1. gas-phase reaction SnF4(NH3) → SnF4 + NH3: PBE0-D3(BJ) (remark: not checked against measurements) bond dissociation enthalpy, ΔH_298 115.0 kJ/mol, ΔS_rxn at 298 K and 1 bar 134 J/(mol K)
2. gas-phase reaction WMe6 → WMe5 + Me: ωB97M(2)//PBE0-D3(BJ) bond dissociation enthalpy, ΔH_298 165.0 kJ/mol
3. gas-phase reaction Hf(OMe)4(NH3) → Hf(OMe)4 + NH3: CCSD(T)//PBE0-D3(BJ) (remark: not checked against measurements) bond dissociation enthalpy, ΔH_298 57.6 kJ/mol
4. the gas-phase reaction TaCl5(OH2) → TaCl5 + H2O: ωB97M-V//PBE0-D3(BJ) (remark: not checked against measurements) bond dissociation enthalpy, ΔH_298 72.8 kJ/mol, reaction Gibbs energy, ΔrG, at T = 298 K and p = 1 bar 34 kJ/mol, reaction Gibbs energy, ΔrG, at T = 500 K and p = 1 bar 9 kJ/mol, reaction Gibbs energy, ΔrG, at T = 700 K and p = 1 bar -16 kJ/mol
5. gas-phase reaction Ta(NtBu)(OH)3 → Ta(NtBu)(OH)2 + OH: ωB97M-V//PBE0-D3(BJ) (remark: not checked against measurements) bond dissociation enthalpy, ΔH_298 519.8 kJ/mol, reaction Gibbs energy, ΔrG, at T = 298 K and p = 1 bar 463 kJ/mol, reaction Gibbs energy, ΔrG, at T = 500 K and p = 1 bar 425 kJ/mol, reaction Gibbs energy, ΔrG, at T = 700 K and p = 1 bar 388 kJ/mol
6. gas-phase reaction ZrCp2I2 → ZrCp2I + I: ωB97M(2)//PBE0-D3(BJ) (remark: not checked against measurements) bond dissociation enthalpy, ΔH_298 291.2 kJ/mol
7. the gas-phase reaction SiMe3(StBu) → SiMe3 + StBu: CCSD(T)//PBE0-D3(BJ) (remark: not checked against measurements) bond dissociation enthalpy, ΔH_298 372.0 kJ/mol
8. gas-phase reaction Zr(NMe2)3(OMe) → Zr(NMe2)3 + OMe: ωB97M-V//PBE0-D3(BJ) (remark: not checked against measurements) bond dissociation enthalpy, ΔH_298 479.6 kJ/mol, reaction Gibbs energy, ΔrG, at T = 298 K and p = 1 bar 434 kJ/mol, reaction Gibbs energy, ΔrG, at T = 500 K and p = 1 bar 400 kJ/mol, reaction Gibbs energy, ΔrG, at T = 700 K and p = 1 bar 365 kJ/mol
9. gas-phase reaction Zr(OMe)3(OSiMe3) → Zr(OMe)3 + OSiMe3: r2SCAN-D4//PBE0-D3(BJ) (remark: not checked against measurements) bond dissociation enthalpy, ΔH_298 523.7 kJ/mol
10. gas-phase reaction AlCl2(NSi2H6) → AlCl2 + NSi2H6, NSi2H6: disilylamido: PBE0-D3(BJ) (remark: not checked against measurements) bond dissociation enthalpy, ΔH_298 445.0 kJ/mol, ΔS_rxn at 298 K and 1 bar 188 J/(mol K)
11. the gas-phase reaction RhI3 → RhI2 + I: CCSD(T)//PBE0-D3(BJ) (remark: not checked against measurements; a ground state's spin is unsure; a large T1 diagnostic; the program warned about an electronic state) bond dissociation enthalpy, ΔH_298 196.1 kJ/mol
12. the gas-phase reaction MoCl5(NH2Me) → MoCl5 + MeNH2: ωB97M-V//PBE0-D3(BJ) (remark: this method missed its lab check) bond dissociation enthalpy, ΔH_298 119.1 kJ/mol, reaction Gibbs energy, ΔrG, at T = 298 K and p = 1 bar 70 kJ/mol, reaction Gibbs energy, ΔrG, at T = 500 K and p = 1 bar 37 kJ/mol, reaction Gibbs energy, ΔrG, at T = 700 K and p = 1 bar 3 kJ/mol
13. gas-phase reaction ZrPh(NMe2)3 → Zr(NMe2)3 + Ph: CCSD(T)//PBE0-D3(BJ) (remark: not checked against measurements) bond dissociation enthalpy, ΔH_298 359.1 kJ/mol
14. gas-phase reaction SnCl(OiPr)3 → Sn(OiPr)3 + Cl: ωB97M(2)//PBE0-D3(BJ) bond dissociation enthalpy, ΔH_298 373.9 kJ/mol
15. gas-phase reaction Si(iPr)(OMe)3 → Si(OMe)3 + iPr: CCSD(T)//PBE0-D3(BJ) bond dissociation enthalpy, ΔH_298 377.2 kJ/mol
16. gas-phase reaction GaMe2(OiPr) → GaMe(OiPr) + Me: ωB97M-V//PBE0-D3(BJ) (remark: not checked against measurements) bond dissociation enthalpy, ΔH_298 315.1 kJ/mol, reaction Gibbs energy, ΔrG, at T = 298 K and p = 1 bar 269 kJ/mol, reaction Gibbs energy, ΔrG, at T = 500 K and p = 1 bar 237 kJ/mol, reaction Gibbs energy, ΔrG, at T = 700 K and p = 1 bar 204 kJ/mol